Calculated properties

Ruddlesden-Popper Ba2SnO4 [I4/mmm], Ru substituting for Sn, 1 in 5 by HSE06 -> length of lattice vector a 4.139 angstrom, lattice parameter c 13.20 angstrom, average distance from the impurity site to the 6 nearest atoms 2.015 angstrom, lattice volume change on a per-atom basis -1.086 %
Hf3VS2Se6 [Cm], sheet, 1 layer by rVV10 -> enthalpy of formation -1.1 eV per atom
ZrTeS4 [P2/m] by HSE06+D3 -> mean interlayer distance 5.970 angstrom
AlCo4Sc [F-43m] by SOGGA11 -> average DOS within approximately ±0.4 eV of the Fermi level 1.293 states/eV per atom, spin polarization around the Fermi energy -37.23 %, largest single-site spin moment (m_max) 0.774 Bohr magnetons
SnNb8(110) surface [I4/mmm], 13.9 Å slab by HSE06 -> vacuum work function 4.5 eV
CuLi2SbS4 [Pc] by r2SCAN -> theoretical band-gap energy 1.2 eV
MgCaSb2(100) surface [Pmmn], 10.9 Å slab by PBEsol -> vacuum work function 4.1 eV
IrSi [P21/c], (100) surface, 16.8 Å film by MACE-MPA-0 (machine-learned potential) -> surface energy per unit area 1.7 J m-2
CdSr2O3(001) surface [Immm], 10.4 Å slab by GW (G0W0@PBE) -> theoretical direct band gap 2.233 eV
Zr2Ni2In [Cmmm], (110) surface, 11.3 Å film by r²SCAN+rVV10 -> surface energy per unit area 2.3 J m-2
InSc4YN6 [P-3m1] by HSE06 -> theoretical max. energy gap near EF 1.326 eV, theoretical HOMO-LUMO gap 1.326 eV
Nb2TaV2C5 [C2/m] by HSE06 -> average DOS within approximately ±0.2 eV of the Fermi level 0.236 states/eV per atom